Calculated properties

HSE06 with spin–orbit coupling predicts that holes in AgCu2PS4 (I-42m) has a Seebeck coefficient (1e+18 cm⁻³ doping, 600 K) of 781 μV K⁻¹, a Seebeck coefficient (1e+19 cm⁻³ doping, 600 K) of 582 μV K⁻¹, a Seebeck coefficient (1e+20 cm⁻³ doping, 600 K) of 385 μV K⁻¹ and a Seebeck coefficient (1e+21 cm⁻³ doping, 600 K) of 193 μV K⁻¹.
HSE06 with spin–orbit coupling predicts that free holes in Bi<sub>4</sub>GeTe<sub>7</sub> (P-3m1) has a Seebeck coefficient (1e+18 cm⁻³ doping, 600 K) of 28 μV K⁻¹.